surface reaction NH2_ads → NH_ads + H_ads on TiN(100), N/Ti termination by rev-vdW-DF2 -> d(N–H) at the transition state for the bond being cleaved 1.49 angstrom, magnitude of the imaginary frequency at the transition state in the rigid-slab approximation 1201 1/cm, q_Bader(ads) at the TS -0.48 e, ZPE difference between transition state and initial state -0.13 eV
elementary step NH2NH* → NHNH* + H* on β-Mo2N(001) (Mo/N termination) by rev-vdW-DF2 -> d(N–H) at the transition state for the bond being cleaved 1.38 angstrom, magnitude of the imaginary frequency at the transition state in the rigid-slab approximation 1229 1/cm, q_Bader(ads) at the TS -0.73 e, ZPE difference between transition state and initial state -0.18 eV
Ta(NH2)Br2* → Ta(NH)Br2* + H* on the N-terminated ε-TaN(10-11) surface by rev-vdW-DF2 -> d(N–H) at the transition state for the bond being cleaved 1.19 angstrom, magnitude of the imaginary frequency at the transition state in the rigid-slab approximation 400 1/cm, q_Bader(ads) at the TS -0.32 e, ZPE difference between transition state and initial state -0.16 eV
bond scission of adsorbed CH2NH2 that gives CH2NH* and H* on molybdenum (321) by rev-vdW-DF2 -> d(N–H) at the transition state for the bond being cleaved 1.34 angstrom, magnitude of the imaginary frequency at the transition state in the rigid-slab approximation 1272 1/cm, q_Bader(ads) at the TS -0.73 e, ZPE difference between transition state and initial state -0.23 eV
the reaction CHNH2* → CHNH* + H* on Ir(111) by rev-vdW-DF2 -> d(N–H) at the transition state for the bond being cleaved 1.46 angstrom, magnitude of the imaginary frequency at the transition state in the rigid-slab approximation 1430 1/cm, q_Bader(ads) at the TS -0.17 e, ZPE difference between transition state and initial state -0.24 eV